Calculated properties

PET-OMat-S (machine-learned potential) run on Ag2S3 [Fdd2] (remark: doubtful: it relaxed to a cell whose proportions differ from the given one's by over 8%) finished: volume = 25.5 Å³/atom
PBEsol run on BeCdSe2 [I-42d], neutral Li interstitial, 32-atom cell, from the pure elements finished: formation energy = 0.75 eV
HISS run on Cd3Se2Te [Cc] finished: calculated smallest direct gap = 1.795 eV
AM05 run on MnAl [P4/mmm], Bi dopant on a Mn site (Bi_Mn), dopant: Bi, 25% finished: density of states within about 0.4 eV of the Fermi level = 0.677 states/eV per atom, spin polarisation near the Fermi level = -35.79 %, net spin moment of the cell = 7.826 μB, largest spin moment on one atom = 2.742 μB
r²SCAN+D3(BJ) run on Ra2ZrO4 [I4/mmm], neutral Zr vacancy (V_Zr), 35-atom host supercell, chemical potentials taken from the elemental phases finished: formation energy = 16.45 eV
HSE06 run on Be2CdZn2Se5 [R3m], neutral native Be interstitial (Be_i), 40 atoms per supercell finished: calculated widest gap near the Fermi level = 1.022 eV, calculated gap between filled and empty levels = 1.016 eV
r2SCAN run on Ta5W4Cu [P4/mmm], (110) surface, 6.8 Å film finished: surface energy = 2.98 J/m2
PBEsol run on ordered Mg0.5Zn0.5Te [Pmn21] finished: formation energy = -0.60 eV/atom
PET-MAD-S 1.6 (machine-learned potential) run on NbWIr6 [P-6m2], neutral Ir vacancy (V_Ir) (site 1 of 2), 24-atom host supercell, chemical potentials taken from the elemental phases finished: formation energy = 2.60 eV
r²SCAN+rVV10 run on Ba2AgCu [P21/m] finished: density of states within about 0.2 eV of the Fermi level = 0.740 states/eV per atom
PBEsol run on KGeNO (100) surface [Pca21], thickness t = 11.5 Å finished: electron affinity = 2.50 eV
HSE06 run on ordered KPbAs0.5Sb0.5 (11-20) surface [P3m1], thickness t = 4.4 Å finished: surface energy = 0.28 J/m2
PBEsol run on ordered In0.5Ga0.25Al0.25P [Pm], neutral Al vacancy (V_Al) (site 2 of 2), 32 atoms per supercell (remark: doubtful: the cell, or its vacuum, may be too small for this result) finished: calculated widest gap near the Fermi level = 0.936 eV; vs experiment: undoped In0.5Ga0.25Al0.25P (alloy, F-43m): band gap = 2.25 eV (disordered alloy, at direct-indirect crossover composition)
rev-vdW-DF2 run on NaAsS2 (001) surface [C2/c], thickness t = 8.2 Å finished: ionization energy = 5.10 eV
r²SCAN+rVV10 run on Ca3Al3Si2TaO14 [P321] finished: calculated widest gap near the Fermi level = 5.287 eV, calculated gap between filled and empty levels = 5.287 eV
HSE06 run on Sc4RhPd2Ga [R-3m] finished: density of states within about 0.2 eV of the Fermi level = 0.365 states/eV per atom
r2SCAN run on PdCo7Si2Ge2 [Pm], neutral Co vacancy (V_Co) (site 5 of 7), 24 atoms per supercell finished: density of states within about 0.4 eV of the Fermi level = 0.670 states/eV per atom, spin polarisation near the Fermi level = -42.89 %, net spin moment of the cell = 10.26 μB, largest spin moment on one atom = 1.369 μB
PBEsol run on Mg2Ge2PSb3 [C2] finished: formation energy = -0.08 eV/atom
rev-vdW-DF2 run on La3Ru2Sn7 [P2/m] finished: density of states within about 0.4 eV of the Fermi level = 0.605 states/eV per atom
r2SCAN run on Ca6Zn5Ga [Cmmm], neutral Zn vacancy (V_Zn) (site 1 of 3), 36 atoms per supercell finished: mean outward shift of the defect site's first shell of neighbours = -0.013 Å, largest shift of a host atom = 0.127 Å
r2SCAN run on Mg2Y6C [C2/m], (001) surface, 17.1 Å film finished: density of states within about 0.2 eV of the Fermi level = 1.119 states/eV per atom
PET-OMat-S (machine-learned potential) run on LiTaCoAl [F-43m] (remark: without LO-TO splitting) finished: highest zone-center phonon frequency = 488 cm-1
rVV10 run on NbV2S6 [Cm] finished: formation energy = -1.04 eV/atom
SCAN+rVV10 run on TaW2S4Se2 [Cm], free-standing 2D crystal, 2L finished: density of states within about 0.2 eV of the Fermi level = 0.337 states/eV per atom
B3PW91 run on β-SeO2 [Pmc21] finished: calculated widest gap near the Fermi level = 5.483 eV, calculated gap between filled and empty levels = 5.483 eV
r2SCAN run on KNaCu2S2 [Imm2] finished: hole mass (harmonic mean over directions) = 0.311 m_e, energy of mixing from KCuS and NaCuS in the P63/mmc structure = 23.54 meV/atom
PBEsol run on B2 RuSi, In dopant on a Ru site (In_Ru), 1 in every 16 substituted finished: density of states within about 0.4 eV of the Fermi level = 0.279 states/eV per atom
PBEsol run on VFe2Pt3, film, in (110) orientation,, thickness ≈ 8 Å, indexed as {110} in the underlying tetragonal cell, Mn substituted for the outermost Fe (remark: doubtful) finished: calculated band gap = 0.00 eV
BEEF-vdW run on Zr2TiGa2 (100) surface [P4/mbm], thickness t = 10.5 Å finished: net magnetic moment = 0.42 μB/atom
HISS run on TiPtPd2 [P4/mmm] finished: calculated band gap = 0.00 eV
PET-OMAD-S (machine-learned potential) run on IrSbS [Pca21], (100) surface, 12.1 Å film finished: surface energy = 1.22 J/m2
DD-r²SCANH run on Ga2S2Te [I41md] finished: calculated widest gap near the Fermi level = 3.515 eV, calculated gap between filled and empty levels = 3.515 eV